According to r2SCAN-D4//ωB97X-D3(BJ), the gas-phase dissociation IrCp(C4H6) → Ir(C4H6) + Cp (ligand: butadiene) (remark: not checked against measurements) has a bond dissociation energy at 0 K of 5.22 eV.
According to r2SCAN-D4//ωB97X-D3(BJ), the gas-phase dissociative electron attachment e⁻ + CuCp(NCMe) → Cu(NCMe)⁻ (as loosely held pieces) + Cp (NCMe: acetonitrile) (remark: not checked against measurements) has a thermochemical threshold energy at 0 K of 2.41 eV.